Simulation summary

compound & space group & case & functional & remark & result \\
\hline
ordered Ba0.5Sr0.5O2 & Pmmn & 2/2 SL & PBE+D3 & doubtful & harmonic average of the effective mass of holes over crystal directions 3.354 mₑ \\
rock-salt CaSe & Fm-3m & - & DFT (LDA) & - & harmonic average of the effective mass of holes over crystal directions 0.371 mₑ \\
CsAlF4 & I-4m2 & - & DFT-PBEsol & - & harmonic average of the effective mass of holes over crystal directions 5.029 mₑ \\
ordered Cd0.5Hg0.5S & Pmc21 & 1/1 SL & DFT-PBEsol & - & harmonic average of the effective mass of holes over crystal directions 0.132 mₑ \\
GaAlAsP & Pm & 3/3 SL & DFT-PBEsol & - & harmonic average of the effective mass of holes over crystal directions 0.254 mₑ \\
Al4SbAsBi2 & P-4m2 & 1/1 SL & revPBE & - & harmonic average of the effective mass of holes over crystal directions 0.093 mₑ \\
InGaPAs & Pmm2 & 3/3 SL & DFT-r2SCAN & - & harmonic average of the effective mass of holes over crystal directions 0.145 mₑ; G_H 39.53 GPa; modulus of elasticity (Hill average) 99.84 GPa; Poisson's ratio (Voigt–Reuss–Hill average) 0.263; calculated Vickers hardness (empirical relation) 5.969 GPa; speed of sound (longitudinal, polycrystalline) 4.964 km/s \\
Sn2Ge2SeSTe2 & Pm & 1 + 1 superlattice & rev-vdW-DF2 & - & harmonic average of the effective mass of holes over crystal directions 0.363 mₑ \\
MgZnCd2Se4 & Pc & 2/2 SL & DFT-PBE & - & harmonic average of the effective mass of holes over crystal directions 0.300 mₑ \\
ordered Al0.5Ga0.5N & P-4m2 & 4/4 SL & DFT-PBEsol & - & harmonic average of the effective mass of holes over crystal directions 0.706 mₑ \\
KNaLi2Te2 & Pccm & 2/2 SL & DFT (LDA) & - & harmonic average of the effective mass of holes over crystal directions 0.525 mₑ \\
As2FeGaO6 & R3m & - & DFT-PBE & not the ground state; doubtful & harmonic average of the effective mass of holes over crystal directions 1.556 mₑ \\